crystal  space group  functional  remark  result
rhombohedral CdZrO₃ (cadmium zirconium oxide)  No. 167  N12  -  lowest optical phonon at the zone centre (negative if imaginary) -76.74 cm⁻¹
ZrMo6P4  P-6m2  SevenNet-0 (machine-learned potential)  -  lowest optical phonon at the zone centre (negative if imaginary) 53.46 cm⁻¹
monoclinic Au₃AlSbBi  No. 11  MACE-MPA-0 (machine-learned potential)  -  lowest optical phonon at the zone centre (negative if imaginary) 17.06 cm⁻¹
tetragonal ScPt₅As (scandium platinum arsenide)  No. 123  PET-OMat-S (machine-learned potential)  -  lowest optical phonon at the zone centre (negative if imaginary) 77.02 cm⁻¹
Cr5Co3  Cmmm  DFT-PBEsol  -  lowest optical phonon at the zone centre (negative if imaginary) 115.2 cm⁻¹
orthorhombic ScNbO₄ (scandium niobium oxide)  No. 65  DFT-PBEsol  -  lowest optical phonon at the zone centre (negative if imaginary) -113.1 cm⁻¹; mean electronic relative permittivity 5.827; long-wavelength refractive index (mean over directions) 2.414
tetragonal Eu₂STe  No. 123  MACE-MPA-0 (machine-learned potential)  -  lowest optical phonon at the zone centre (negative if imaginary) 37.45 cm⁻¹
hexagonal Ta₄Nb₃ intermetallic  No. 191  DFT-HSE06  -  lowest optical phonon at the zone centre (negative if imaginary) 82.20 cm⁻¹
tetragonal CoNi₅Al₂ intermetallic  No. 139  DFT-PBEsol  -  lowest optical phonon at the zone centre (negative if imaginary) 130.4 cm⁻¹
tetragonal TiFe₂Ga intermetallic  No. 123  DFT-PBEsol  -  lowest optical phonon at the zone centre (negative if imaginary) 172.9 cm⁻¹
NbRhAu  I4mm  MACE-MPA-0 (machine-learned potential)  -  lowest optical phonon at the zone centre (negative if imaginary) 106.3 cm⁻¹
tetragonal Co₂Ni₂GeSi  No. 99  DFT-HSE06  doubtful  lowest optical phonon at the zone centre (negative if imaginary) -353.8 cm⁻¹
monoclinic CBr₂OS  No. 14  rVV10  -  lowest optical phonon at the zone centre (negative if imaginary) 31.17 cm⁻¹
rhombohedral Mg₃Hg₂STe₄  No. 160  PET-OMat-S (machine-learned potential)  -  lowest optical phonon at the zone centre (negative if imaginary) 16.40 cm⁻¹
trigonal CsLiAg₄Bi₂ intermetallic  No. 156  MACE-MPA-0 (machine-learned potential)  -  lowest optical phonon at the zone centre (negative if imaginary) 10.55 cm⁻¹
tetragonal MnNiGa₄ intermetallic  No. 123  PET-OMat-S (machine-learned potential)  -  lowest optical phonon at the zone centre (negative if imaginary) 33.88 cm⁻¹
Co4Ga3Ge  R-3m  MACE-MPA-0 (machine-learned potential)  -  lowest optical phonon at the zone centre (negative if imaginary) 105.1 cm⁻¹
monoclinic FeTi₂Te₄ (iron titanium telluride)  No. 12  PET-OMat-S (machine-learned potential)  -  lowest optical phonon at the zone centre (negative if imaginary) 58.26 cm⁻¹
SrMg5Ga2  Immm  PET-OMAD-S (machine-learned potential)  -  lowest optical phonon at the zone centre (negative if imaginary) 82.89 cm⁻¹
rhombohedral CdMnSe₂ (cadmium manganese selenide)  No. 160  DFT (LDA)  not the ground state  lowest optical phonon at the zone centre (negative if imaginary) 37.05 cm⁻¹
Rh2In3  P-3m1  DFT-PBEsol  -  lowest optical phonon at the zone centre (negative if imaginary) 105.0 cm⁻¹
tetragonal RuNi₅Cu₄ intermetallic  No. 123  PET-OMat-S (machine-learned potential)  -  lowest optical phonon at the zone centre (negative if imaginary) 62.06 cm⁻¹
Mg4NiPd2Ag  R-3m  PET-OMat-S (machine-learned potential)  -  lowest optical phonon at the zone centre (negative if imaginary) 76.60 cm⁻¹
Ge2ZrSnO6  P4/mmm  MACE-MPA-0 (machine-learned potential)  -  lowest optical phonon at the zone centre (negative if imaginary) -248.2 cm⁻¹